First-principles data

With rSCAN, we obtain for In$_4$SbSe$_3$ [I4/mmm] ((001) biaxial strain, ε = +1%) a N(E) within ~0.2 eV of E$_F$ of 0.356 states/eV per atom.
Calculations on TiRuPd$_2$Si$_5$ [P3m1] with MS2 yield a N(E) within ~0.2 eV of E$_F$ of 0.384 states/eV per atom.
With DFT (r2SCAN), we obtain for La$_2$CuAu$_3$Sb$_4$ [P$\bar{4}$m2] (remark: doubtful) a N(E) within ~0.2 eV of E$_F$ of 0.288 states/eV per atom.
Calculations on VWAs$_2$ [Pmc2$_1$] with PBEsol+SOC yield a N(E) within ~0.2 eV of E$_F$ of 0.632 states/eV per atom.